DFT results

* AlAs2KRb2 [Ibam]: r²SCAN+rVV10 Rb 4p orbital occupancy per atom 6.0, occupied Rb 4p band center relative to the valence band maximum -12.21 eV, K 3p orbital occupancy per atom 6.0, occupied K 3p band center relative to the valence band maximum -14.78 eV, Al 3p orbital occupancy per atom 1.9, As 4s orbital occupancy per atom 1.6
* BiCo6Zr12 [Im-3]: r2SCAN density of states at the Fermi energy including spin-orbit interaction 1.13 per eV per atom
* Eu3InO [Pm-3m]: r²SCAN+rVV10 plasma energy 2.71 eV, r.m.s. Fermi speed 1.86 ×10⁵ m/s, ρ0 × λ 19.6 ×10⁻¹⁶ Ω m², spin polarization of the current -79 %
* ScPS [Pnma]: r2SCAN smallest phosphorus–phosphorus separation d_min 2.27 Å, nearest-neighbour bond length d(Sc–S) 2.63 Å
* Bi5Gd3O12 [I-43m]: r2SCAN DOS effective mass md* of the conduction band 6.3 m₀, Nc at 300 K 3.9e+20 per cm³, E(next same-spin CB) − E(lowest CB) 0.05 eV, energy separation to the opposite-spin conduction band minimum 0.01 eV, effective mass (holes) 4.1 m₀, hole DOS mass mdh 3.1 m₀
* thallium(III) chloride [C2/m]: r²SCAN+rVV10 ⟨q_Bader⟩(Tl) 1.39 e, ⟨q_Bader⟩(Cl) -0.46 e
* K5NbO5 [C2/c]: r2SCAN E_f -2.1 eV atom⁻¹
* Ni2Si [Pmmn]: r2SCAN ⟨q_Bader⟩(Ni) -0.21 e, ⟨q_Bader⟩(Si) 0.42 e
* Ag4GaZn4 [I4/mmm]: r2SCAN shear modulus of elasticity 23.6 GPa, modulus of elasticity 65.4 GPa, ν 0.39, density ρ 8.97 g/cm^3, bulk modulus 96.8 GPa, Ranganathan–Ostoja-Starzewski anisotropy index 3.3
* C21H15NO8 [P1]: r²SCAN+rVV10 average Bader volume per C atom 9.4 Å³, average Bader volume per H atom 4.7 Å³, average Bader volume per O atom 16.9 Å³, average Bader volume per N atom 13.9 Å³
* Ru2Sc4Zn [R-3m]: r2SCAN imaginary part of the interband dielectric function at 3 eV 16, imaginary part of the interband dielectric function at 5 eV 10
* Cr2IrNi9 [P-1]: r2SCAN density of states at the Fermi energy including spin-orbit interaction 1.19 per eV per atom, binding energy per atom relative to free atoms (SOC included) 4.52 eV atom⁻¹
* CoNa2O4Sr [I-4]: r²SCAN+U TN 12 K, mean-field critical temperature 23 K, ΘCW -31 K, magnon band width 4.3 meV, fastest spin-wave speed 2.6 km s⁻¹
* Bi5NbO15TiW [C2]: r2SCAN ⟨q_Bader⟩(Bi) 2.00 e, ⟨q_Bader⟩(Ti) 2.32 e, ⟨q_Bader⟩(Nb) 2.83 e, ⟨q_Bader⟩(W) 3.12 e, ⟨q_Bader⟩(O) -1.22 e
* Ni2SnS3 [P-3m1]: r2SCAN net magnetic moment μ 0.0 Bohr magnetons per atom
* PoYb [Fm-3m]: r²SCAN+rVV10 imaginary part of the interband dielectric function at 3 eV 4.1, imaginary part of the interband dielectric function at 5 eV 11
* AsOsSe [P21/c], 189Os nuclear gamma resonance (NGR) spectrum: r2SCAN Os isomer shift relative to a ¹⁸⁹Ir source 0.67 mm/s
* K2LiV5O14·5H2O [P-1]: r2SCAN E_f -1.9 eV atom⁻¹
* Sr2YAgS4 [P2/m]: r2SCAN DOS effective mass md* of the conduction band 0.91 m₀, Nc at 300 K 2.2e+19 per cm³, energy offset of the second conduction band from the first 1.44 eV, effective mass (holes) 0.73 m₀, hole DOS mass mdh 1.1 m₀, effective density of states in the valence band at 300 K 2.8e+19 per cm³
* C8H8CuN6O4 [P21/c]: r²SCAN+rVV10 average electron effective mass 2.50 m₀
* Al2CaO6Si [Cc]: r2SCAN second-order elastic constant C44 109 GPa, second-order elastic constant C55 74.4 GPa, second-order elastic constant C66 93.1 GPa, second-order elastic constant C15 24.3 GPa, second-order elastic constant C25 16.1 GPa, second-order elastic constant C35 -3.5 GPa
* MnO3V [P-1]: r²SCAN+U second-order elastic constant C11 316 GPa, second-order elastic constant C12 150 GPa, second-order elastic constant C13 109 GPa, second-order elastic constant C22 256 GPa, second-order elastic constant C23 102 GPa, second-order elastic constant C33 236 GPa
* Na2TbScSe4 [P2/m]: HSE06 (remark: 4f levels left out) calculated direct gap Eg^dir 2.37 eV
* AgAl4Au3Ca2 [P-4m2]: r2SCAN shear modulus of elasticity 29.5 GPa, modulus of elasticity 79.5 GPa, ν 0.35, density ρ 7.31 g/cm^3, bulk modulus 85.4 GPa, Ranganathan–Ostoja-Starzewski anisotropy index 0.20
* Mn3Ru [Cmcm]: r2SCAN average interband ε₂ between 800 and 2500 nm 40
* CoF4Li [P21/c]: r²SCAN+U E(next same-spin CB) − E(lowest CB) 0.00 eV, effective mass (holes) 30 m₀, hole DOS mass mdh 32 m₀, effective density of states in the valence band at 300 K 4.5e+21 per cm³, splitting between the top valence band and the next same-spin band 0.00 eV
* Pt2Si2SrZn [P-3m1]: r2SCAN cell volume per atom 19 Å3/atom
* Cs2Mn(SO4)F3 [P21/c]: r²SCAN+U second-order elastic constant C46 1.0 GPa
* Ga3Ti4V2 [C2/m]: r2SCAN average Bader volume per Ti atom 12.8 Å³, average Bader volume per V atom 14.2 Å³, average Bader volume per Ga atom 20.0 Å³
* ScZn2Al [Cmcm]: r2SCAN ⟨q_Bader⟩(Sc) 1.40 e, ⟨q_Bader⟩(Zn) -0.76 e, ⟨q_Bader⟩(Al) 0.11 e
* AcB2Ru2 [Fddd]: r2SCAN volume-specific absorption cross-section σ_abs/V of a small sphere in H₂O (400–700 nm) 13 μm²/μm³, volume-specific absorption cross-section σ_abs/V of a small sphere in H₂O (700–1350 nm) 5.4 μm²/μm³
* Li2AgIrF8 [Cmmm]: HSE06 calculated energy gap 1.7 eV